Computed values

compound, space group, case, method, N(E) within ~0.4 eV of E_F [states/eV per atom]
ZrIrNiAl, F-43m, "Cd substituting for Al, 1 in 8", DFT-PBEsol, 0.647